Calculated properties

At the GFN1-xTB (tight binding) level, C₆Si₅Sn in C222, orthorhombic shows a longitudinal sound speed in the polycrystalline material of 9.512 km s⁻¹, an aggregate shear-wave velocity V_S of 5.560 km s⁻¹ and a Debye temperature derived from elastic moduli of 812.2 K.

According to PET-MAD-S 1.6 (machine-learned potential), GaLiMoOs in F4̄3m, cubic has a longitudinal sound speed in the polycrystalline material of 5.105 km s⁻¹, an aggregate shear-wave velocity V_S of 2.609 km s⁻¹ and a Debye temperature derived from elastic moduli of 362.4 K.

According to PBEsol, NiSi₂Y₂Zn in Pmm2, orthorhombic has a longitudinal sound speed in the polycrystalline material of 5.622 km s⁻¹, an aggregate shear-wave velocity V_S of 3.147 km s⁻¹ and a Debye temperature derived from elastic moduli of 395.1 K.

At the PBEsol level, CoCu₂Ru₂ in Immm, orthorhombic shows a longitudinal sound speed in the polycrystalline material of 5.818 km s⁻¹, an aggregate shear-wave velocity V_S of 2.992 km s⁻¹ and a Debye temperature derived from elastic moduli of 435.1 K.

According to PET-OMAD-S (machine-learned potential), Ca₂Ir in Fm3̄m, cubic has a longitudinal sound speed in the polycrystalline material of 3.727 km s⁻¹, an aggregate shear-wave velocity V_S of 1.932 km s⁻¹ and a Debye temperature derived from elastic moduli of 217.9 K.

According to PBEsol, CuPtSc in Cmcm, orthorhombic has a longitudinal sound speed in the polycrystalline material of 4.492 km s⁻¹, an aggregate shear-wave velocity V_S of 2.140 km s⁻¹ and a Debye temperature derived from elastic moduli of 284.1 K.

According to PBEsol, Rh₉TiV₂ in P3̄m1, trigonal has a longitudinal sound speed in the polycrystalline material of 6.719 km s⁻¹, an aggregate shear-wave velocity V_S of 3.877 km s⁻¹ and a Debye temperature derived from elastic moduli of 539.7 K.

At the PET-OMat-S (machine-learned potential) level, InSnBi in F-43m shows a longitudinal sound speed in the polycrystalline material of 2.765 km s⁻¹, an aggregate shear-wave velocity V_S of 1.167 km s⁻¹ and a Debye temperature derived from elastic moduli of 120.2 K.

According to PBEsol, BiSb₃Sc₄Se₄ in I4mm, tetragonal has a longitudinal sound speed in the polycrystalline material of 4.192 km s⁻¹, an aggregate shear-wave velocity V_S of 2.471 km s⁻¹ and a Debye temperature derived from elastic moduli of 284.5 K.

At the PBEsol level, ordered Cs₀.₅Rb₀.₅O in C222₁, orthorhombic shows a longitudinal sound speed in the polycrystalline material of 3.081 km s⁻¹, an aggregate shear-wave velocity V_S of 1.443 km s⁻¹ and a Debye temperature derived from elastic moduli of 169.1 K.

According to MACE-MPA-0 (machine-learned potential), L12 Ni₃Pd in Pm3̄m, cubic has a longitudinal sound speed in the polycrystalline material of 5.676 km s⁻¹, an aggregate shear-wave velocity V_S of 3.026 km s⁻¹ and a Debye temperature derived from elastic moduli of 438.1 K.

According to r²SCAN, CdMgSe₃Zn in P2₁, monoclinic has a longitudinal sound speed in the polycrystalline material of 4.143 km s⁻¹, an aggregate shear-wave velocity V_S of 2.034 km s⁻¹ and a Debye temperature derived from elastic moduli of 230.0 K.